{"compound": "tetragonal SnNbSr2O6", "space_group": "I4/m", "method": "SevenNet-0 (machine-learned potential)", "enthalpy of formation [eV per atom]": -2.50}
{"compound": "orthorhombic NiZrGe2", "space_group": "Immm", "method": "PBEsol", "remark": "doubtful: it includes the strain energy of another functional's geometry", "enthalpy of formation [eV per atom]": -0.34}